First-principles data

Task: estimate the PBE0-D3(BJ)//ωB97X-D3(BJ) result for the product complex of the gas-phase ligand exchange Nb(N(CH3)2)5 + AlH3 → NbH(N(CH3)2)4 + AlH2(N(CH3)2) (singlet spin state) (remark: not checked against measurements).
Answer: enthalpy change from the free reactants at 298 K -169.4 kJ mol⁻¹

Task: estimate the r2SCAN-D4//ωB97X-D3(BJ) result for an intermediate in the gas-phase ligand metathesis ZrCl4 + AlH(CH3)2 → ZrHCl3 + Al(CH3)2Cl (in the singlet state, with the new bonds and those yet to be cleaved) (remark: not checked against measurements).
Answer: enthalpy change from the free reactants at 298 K -94.1 kJ mol⁻¹